Computed values

formula, theory, remark, result, lab value
hexagonal BaNiO₃(112̄0)/rhombohedral B(011̄2) interface, r²SCAN+rVV10 with HSE06 band edges, -, valence band lineup (film measured from the substrate) -2.54 eV; conduction band lineup (film measured from the substrate) -1.40 eV, -
cubic Bi₄Si₃O₁₂(110)/cubic AlSb(110) interface, r²SCAN+rVV10 with HSE06 band edges, -, valence band lineup (film measured from the substrate) -2.31 eV, -
P-3m1 La2O2S(0001) on Cmc21 Si2N2O(110), r²SCAN+rVV10 with HSE06 band edges, -, valence band lineup (film measured from the substrate) 0.15 eV; conduction band lineup (film measured from the substrate) -2.41 eV, -
"cubic ZnS(110)/tetragonal Ga₂AsP(100) [zincblende (110)] interface, coincidence cell 3", r²SCAN+rVV10, this method missed its lab check, valence band lineup (film measured from the substrate) -1.24 eV; conduction band lineup (film measured from the substrate) 0.08 eV, -
monoclinic ZrSe₃(001)/tetragonal AlInP₂(001) [zincblende (100)] interface, r²SCAN+rVV10 with HSE06 band edges, -, valence band lineup (film measured from the substrate) -0.22 eV; conduction band lineup (film measured from the substrate) -1.46 eV, -
cubic CdTe(110)/hexagonal InGaO₃(101̄2) interface, r²SCAN+rVV10 with HSE06 band edges, -, valence band lineup (film measured from the substrate) 3.00 eV; conduction band lineup (film measured from the substrate) 0.99 eV, -
hexagonal CaAgP(0001)/wurtzite-stannite Cu₂ZnSiS₄(010) interface, r²SCAN+rVV10 with HSE06 band edges, -, valence band lineup (film measured from the substrate) 2.85 eV; conduction band lineup (film measured from the substrate) 0.30 eV, -
tetragonal AlInP₂(100) [zincblende (110)]/perovskite CaSnO₃(001) interface, r²SCAN+rVV10 with HSE06 band edges, -, valence band lineup (film measured from the substrate) 2.74 eV; conduction band lineup (film measured from the substrate) 0.72 eV, -
monoclinic Bi₂Se₃O₁₀(110)/monoclinic PrCuS₂(110) interface, r²SCAN+rVV10 with HSE06 band edges, 4f levels left out, valence band lineup (film measured from the substrate) -3.47 eV, -
tetragonal Ba₂CaWO₆(110)/tetragonal Sr₂TiO₄(001) interface, r²SCAN+rVV10 with HSE06 band edges, -, valence band lineup (film measured from the substrate) -0.32 eV; conduction band lineup (film measured from the substrate) 0.40 eV, -
tetragonal AlInAs₂(100) [zincblende (110)]/tetragonal CdGeAs₂(110) interface, r²SCAN+rVV10, not checked against measurements, valence band lineup (film measured from the substrate) -0.21 eV; conduction band lineup (film measured from the substrate) 0.80 eV, -
tetragonal CdGeAs₂(100)/chalcopyrite MgGeP₂(001) interface, hybrid DFT (HSE06), not checked against measurements, valence band lineup (film measured from the substrate) 0.66 eV; conduction band lineup (film measured from the substrate) -0.96 eV, -
"cubic GaSb(100)/cubic InAs(100) interface, coincidence cell 3", hybrid DFT (HSE06), -, valence band lineup (film measured from the substrate) 0.61 eV, "the interface of GaSb with InAs: valence band offset 0.51 eV (in size, (100) face, InAs grown on GaSb at about 500 C, optical)"
rhombohedral CdCN₂(011̄2)/cubic BaF₂(110) interface, r²SCAN+rVV10 with HSE06 band edges, -, valence band lineup (film measured from the substrate) 3.42 eV; conduction band lineup (film measured from the substrate) -1.82 eV, -
F-43m GaN(110) on Fd-3m C(110), r²SCAN+rVV10 with HSE06 band edges, -, valence band lineup (film measured from the substrate) -0.99 eV; conduction band lineup (film measured from the substrate) -3.29 eV, "C on GaN: Schottky barrier for holes 1.68 eV (film, 6.9e+17 carriers per cm³, p-type; CVD monolayer graphene contact annealed at 550 C; thermionic field emission fit, contact resistance vs temperature), Schottky barrier for electrons 1.24 eV (graphene contact)"
tetragonal RbAgO(100)/rhombohedral MoS₂(0001) interface, r²SCAN+rVV10 with HSE06 band edges, -, valence band lineup (film measured from the substrate) 0.39 eV; conduction band lineup (film measured from the substrate) 1.86 eV, -